Computed values

| Formula | Symmetry | System | Theory | Remark | Defect formation energy [eV] |
|---|---|---|---|---|---|
| Nb<sub>2</sub>CP MAX phase | - | neutral vacancy on the Nb sublattice, 32-atom cell, from the pure elements | SCAN | doubtful: it includes the strain energy of another functional's geometry | 3.43 |
| anatase (TiO<sub>2</sub>) | - | neutral vacancy on the O sublattice, 30-atom cell, O-rich | DFT-LDA | doubtful: it includes the strain energy of another functional's geometry | 5.28 |
| Sb2 Se2 Te1 | - | neutral vacancy on the Se sublattice (3-fold site) in a sheet, under -1.5% of biaxial strain in its plane, 35-atom cell, from the pure elements | PET-MAD-S 1.6 (machine-learned potential) | - | 1.34 |
| Mg1 O2 Zn1 | P-4m2 | neutral H interstitial, 32-atom cell, from the pure elements | DFT-LDA | doubtful | 1.50 |
| K3 O9 Sb2 Ta1 | P-3m1 | neutral vacancy on the Sb sublattice, 30-atom cell, from the pure elements | DFT (PBE) | doubtful: it includes the strain energy of another functional's geometry | 10.83 |
| Mo1 Si4 W1 | P2<sub>1</sub>/m | neutral vacancy on the Si sublattice (next to 3 Mo, 5 Si and 2 W), 24-atom cell, from the pure elements | DFT (PBE) | doubtful: it includes the strain energy of another functional's geometry | 2.78 |
| O2 Si1 | P1 | neutral vacancy on the O sublattice (site 4 of 8), 24-atom cell, O-rich | vdW-DF-C09 | doubtful: it includes the strain energy of another functional's geometry | 5.29 |
| Mg2SnSiN4 | I-4 | neutral Sn-on-Mg antisite (site 1 of 2), 32-atom cell, from the pure elements | DFT (PBEsol) | - | 4.50 |
| Ge4 Pb2 Si1 Sn1 | Amm2 | neutral Sn-on-Pb antisite defect, 32-atom cell, from the pure elements | DFT (PBE) | - | -0.48 |
| In6 S1 Se5 | Cm | neutral vacancy on the Se sublattice (site 1 of 5), 36-atom cell, from the pure elements | PBE+D3(BJ) | - | 2.17 |
| Ge1 O8 Si3 | C2 | neutral vacancy on the Si sublattice (site 2 of 2), 24-atom cell, from the pure elements | DFT (PBE) | doubtful: it includes the strain energy of another functional's geometry | 15.52 |
| Al1 N4 Sc3 | C2/m | neutral vacancy on the Sc sublattice (site 2 of 2), 32-atom cell, from the pure elements | SevenNet-l3i5 (machine-learned potential) | - | 7.33 |